Calculated properties

1. gaseous GaMe3(C2H4), name: (ethylene)trimethylgallium: ωB97M-V//ωB97X-D3(BJ) contribution of carbon 2p atomic orbitals to the molecular orbital holding the excess electron in the relaxed anion 84 %, contribution of gallium 4p atomic orbitals to the molecular orbital holding the excess electron in the relaxed anion 4 %, RMS radius of the excess-electron orbital in the relaxed anion 1.9 Å
2. gaseous GeH2(py), name: dihydrido(pyridine)germanium: ωB97M-V//ωB97X-D3(BJ) contribution of carbon 2p atomic orbitals to the molecular orbital holding the excess electron in the relaxed anion 72 %, contribution of nitrogen 2p atomic orbitals to the molecular orbital holding the excess electron in the relaxed anion 24 %, RMS radius of the excess-electron orbital in the relaxed anion 2.0 Å
3. gaseous Mo(CO)4(PH3), name: tetracarbonyl(phosphine)molybdenum: ωB97M-V//ωB97X-D3(BJ) contribution of carbon 2p atomic orbitals to the molecular orbital holding the excess electron in the relaxed anion 38 %, contribution of molybdenum 4d atomic orbitals to the molecular orbital holding the excess electron in the relaxed anion 22 %, contribution of oxygen 2p atomic orbitals to the molecular orbital holding the excess electron in the relaxed anion 15 %, contribution of molybdenum 5s atomic orbitals to the molecular orbital holding the excess electron in the relaxed anion 5 %, excess-electron MO fraction outside the free atoms' occupied AO shells (optimized anion) 8 %, RMS radius of the excess-electron orbital in the relaxed anion 2.2 Å
4. gaseous Cr(CO)2, name: dicarbonylchromium: ωB97M-V//ωB97X-D3(BJ) (remark: a ground state's spin is unsure; spin-contaminated) contribution of carbon 2p atomic orbitals to the molecular orbital holding the excess electron in the relaxed anion 56 %, contribution of oxygen 2p atomic orbitals to the molecular orbital holding the excess electron in the relaxed anion 24 %, contribution of chromium 3d atomic orbitals to the molecular orbital holding the excess electron in the relaxed anion 14 %, excess-electron MO fraction outside the free atoms' occupied AO shells (optimized anion) 7 %, RMS radius of the excess-electron orbital in the relaxed anion 1.8 Å
5. gaseous CFCl2, name: dichlorofluoromethyl radical: ωB97M-V//ωB97X-D3(BJ) contribution of carbon 2p atomic orbitals to the molecular orbital holding the excess electron in the relaxed anion 34 %, contribution of chlorine 3p atomic orbitals to the molecular orbital holding the excess electron in the relaxed anion 30 %, contribution of carbon 2s atomic orbitals to the molecular orbital holding the excess electron in the relaxed anion 24 %, contribution of fluorine 2p atomic orbitals to the molecular orbital holding the excess electron in the relaxed anion 8 %, RMS radius of the excess-electron orbital in the relaxed anion 1.7 Å
6. gaseous BCl3(py), name: trichloro(pyridine)boron: ωB97M-V//ωB97X-D3(BJ) contribution of carbon 2p atomic orbitals to the molecular orbital holding the excess electron in the relaxed anion 74 %, contribution of nitrogen 2p atomic orbitals to the molecular orbital holding the excess electron in the relaxed anion 21 %, RMS radius of the excess-electron orbital in the relaxed anion 2.0 Å
7. gaseous SnMe3(CH2Ph), name: (benzyl)trimethyltin: ωB97M-V//ωB97X-D3(BJ) (remark: the ion is at best metastable) contribution of carbon 2p atomic orbitals to the molecular orbital holding the excess electron in the relaxed anion 37 %, contribution of tin 5p atomic orbitals to the molecular orbital holding the excess electron in the relaxed anion 30 %, contribution of tin 5s atomic orbitals to the molecular orbital holding the excess electron in the relaxed anion 15 %, contribution of carbon 2s atomic orbitals to the molecular orbital holding the excess electron in the relaxed anion 7 %, excess-electron MO fraction outside the free atoms' occupied AO shells (optimized anion) 7 %, RMS radius of the excess-electron orbital in the relaxed anion 2.9 Å
8. gaseous RhF(CO)3, name: tricarbonylfluororhodium: ωB97M-V//ωB97X-D3(BJ) contribution of carbon 2p atomic orbitals to the molecular orbital holding the excess electron in the relaxed anion 37 %, contribution of rhodium 4d atomic orbitals to the molecular orbital holding the excess electron in the relaxed anion 25 %, contribution of oxygen 2p atomic orbitals to the molecular orbital holding the excess electron in the relaxed anion 15 %, contribution of carbon 2s atomic orbitals to the molecular orbital holding the excess electron in the relaxed anion 10 %, contribution of fluorine 2p atomic orbitals to the molecular orbital holding the excess electron in the relaxed anion 6 %, excess-electron MO fraction outside the free atoms' occupied AO shells (optimized anion) 7 %